Computed values

PBEsol on HSE06 geometries predicts that N substituting for O paired with Sc substituting for Hf (NO–ScHf) in monoclinic HfO2 [P2_1/c] (charge -1, spin 1/2, on the O site with 4 Hf at a mean 2.20 Å, about C1 symmetry, nucleus: Sc with 6 O at 2.02 to 2.24 Å and 1 N at 2.53 Å, part of the defect, 2.53 Å from the atom with the most spin) (remark: not checked against measurements; this charge is never the stable one) has a CQ(⁴⁵Sc) of -11.2 MHz.
r2SCAN on HSE06 geometries gives Cl substituting for O paired with Sc substituting for Zr (ClO–ScZr) in monoclinic ZrO2 [P2_1/c] (charge -1, spin 1/2, on the O site with 3 Zr at a mean 2.09 Å, about C1 symmetry, nucleus: Sc with 6 O at 2.03 to 2.61 Å and 1 Cl at 2.40 Å, part of the defect, 4.63 Å from the atom with the most spin) (remark: not checked against measurements) a CQ(⁴⁵Sc) of -17.0 MHz.